Calculated properties

SrBiBS₄ in #12, free carriers (electrons)
functional: r²SCAN with spin–orbit coupling
maximum S²σ/τ at 300 K: 22 ×10¹⁰ W/(m K² s)
maximum S²σ/τ at 600 K: 42 ×10¹⁰ W/(m K² s)
maximum S²σ/τ at 900 K: 60 ×10¹⁰ W/(m K² s)

Mg₂CdZn₂S₅ in #119
functional: r2SCAN
electron Fröhlich coupling constant: 0.724
polaron binding energy for electrons: 31 meV
polaron effective mass m*p (electron): 0.26 m0
mean LO phonon frequency ωLO: 43 meV

AgBiZrS4 in Imma, electrons
functional: r²SCAN with spin–orbit coupling
remark: The undoped crystal's own electrons and holes change the coefficient by 10 μV/K or more up to 10¹⁸ per cm³ at 900 K, and the second set's often at heavier doping and lower temperature too. Those values hang on the gap, and on giving electrons and holes the same relaxation time. r2SCAN usually makes a gap too narrow. HSE06 gives these bands a gap of 1.32 eV
maximum S²σ/τ at 300 K: 6.3 ×10¹⁰ W/(m K² s)
maximum S²σ/τ at 600 K: 15 ×10¹⁰ W/(m K² s)
maximum S²σ/τ at 900 K: 23 ×10¹⁰ W/(m K² s)

BaCuCrSe₃ in #11, temperature: 600 K
functional: r2SCAN
cutoff frequency for 50% of the phonon heat transport: 35 1/cm
cutoff frequency for 90% of the phonon heat transport: 101 1/cm

TmCrTeO₆ in #163
functional: r²SCAN+U
remark: 4f levels left out
formation energy relative to the convex hull: 0.0 meV atom⁻¹
ρ: 6.87 g cm⁻³
net magnetic moment excluding 4f moments: 0.00 μB per formula unit
formation energy with SOC: -2.424 eV atom⁻¹

δ-gallium(II) selenide in #186
functional: r²SCAN+rVV10
average self-force constant of Ga: 154 N/m
average self-force constant of Se: 132 N/m

Mg₂GaVO₆ in #146, temperature: 600 K
functional: r2SCAN
median mean free path Λ of thermal energy carriers: 6.3 nm
median phonon group velocity (heat-carrying modes): 4.1 km/s
median phonon scattering time for heat-carrying modes: 1.4 ps

Hg₂CdTeSe₂ in #36
functional: r²SCAN+rVV10
centroid of the phonon DOS: 101 1/cm
Debye temperature from the first moment of the phonon density of states: 194 K
largest phonon band gap: 24 1/cm
zero-point energy: 18.8 meV atom⁻¹
constant-volume specific heat (Cv, 298 K): 0.182 kJ/(kg K)